First-principles data

Formula  Space group  Case  Method  Remark  Result
TiV4Si3  I4/mcm  +2.4% biaxial strain in the (001) plane  GGA-PBEsol  doubtful: the average over energy may be far from the value at the Fermi level itself, and can even change the other way  density of states within about 0.4 eV of the Fermi level 0.829 states/eV per atom
Sc₂O₂Se  I4/mmm  -  rev-vdW-DF2  -  volume 14.7 Å³/atom
half-Heusler ZrCoAs  -  -  PET-OMat-S (machine-learned potential)  -  shear modulus (Hill average) 83.35 GPa; Young's modulus (Hill average) 206.8 GPa; elastic constant C11 254.8 GPa; elastic constant C12 72.17 GPa; elastic constant C44 78.44 GPa; Poisson's ratio (Hill average) 0.241
CdSn₅O₆  Pm  -  HSE  -  calculated smallest direct gap 2.151 eV